Computed values

r2SCAN+U run on Cu2HgO4 (I41/a) finished: net magnetic moment μ = 0.00 μB per atom
r2SCAN+U run on Cu15GeMg8O32 (P1, No. 1) (remark: the magnetic order is undecided) finished: net magnetic moment μ = 0.02 μB per atom
r²SCAN run on Eu2Co2I (P63/mmc) (remark: the magnetic order is undecided) finished: net magnetic moment μ = 2.33 μB per atom
r2SCAN+rVV10 run on Hg5SSe4 (R3m, No. 160) finished: net magnetic moment μ = 0.00 μB per atom
r²SCAN run on La2O5Zr (Pnma, No. 62) finished: net magnetic moment μ = 0.00 μB per atom
r²SCAN run on Ag16Hg7RhGe8S32 (P1) finished: net magnetic moment μ = 0.00 μB per atom
r²SCAN run on B4GdMo (Pbam, No. 55) (remark: the magnetic order is undecided) finished: net magnetic moment μ = 1.17 μB per atom
r²SCAN run on defect chalcopyrite Ga2HgTe4 finished: net magnetic moment μ = 0.00 μB per atom
HSE06 run on Cd7Cu16S32Si8Sn (Cm, No. 8) finished: net magnetic moment μ = 0.00 μB per atom
PBEsol run on LaO12W4 (Im-3m, No. 229) finished: net magnetic moment μ = 0.00 μB per atom
r²SCAN run on Nb6OsPt (Pm-3, No. 200) finished: net magnetic moment μ = 0.00 μB per atom
r²SCAN run on AgBi8Ga16S31 (P1, No. 1) (remark: the magnetic order is undecided) finished: net magnetic moment μ = 0.02 μB per atom
r²SCAN run on CoN36W18Zn17 (P-3m1, No. 164) (remark: the magnetic order is undecided) finished: net magnetic moment μ = 0.00 μB per atom
r²SCAN run on Nb3S5 (P1, No. 1) finished: net magnetic moment μ = 0.00 μB per atom
r²SCAN run on IrLa3Si2 (Pnma, No. 62) finished: net magnetic moment μ = 0.00 μB per atom
r2SCAN+rVV10 run on HgBiSb (C2/m) finished: net magnetic moment μ = 0.00 μB per atom